RPBE run on Pd₄S (P-42₁c) (remark: −3.84 eV and −3.95 eV on other faces) finished: ΔE_H* − ΔE_OOH* from RPBE = -4.19 eV